Simulation summary

| crystal | system | functional | remark | ΔΔE_TS (covered − clean, each vs. gas phase) [eV] |
|---|---|---|---|---|
| the reaction MoH2Cp2* → MoHCp2* + H* on Mo(110) precovered with 1.1 (Cp) per nm² | 1.75 nm² cell | rev-vdW-DF2 | this method missed its lab check on clean surfaces' barriers | 0.31 |
| reaction SiH$_3$N(CH$_3$)$_2$* → N(CH$_3$)$_2$* + SiH$_3$* on Si-terminated C54-TiSi$_2$(111) precovered with 5.9 I per nm² | surface cell area 1.36 nm² | optB88-vdW//rev-vdW-DF2 | the same calculation in rev-vdW-DF2 missed its lab check on clean surfaces' barriers; the layer has a lower arrangement that the search missed; the surface itself rearranges; it binds differently on the clean surface; the clean surface's value is doubtful | 0.82 |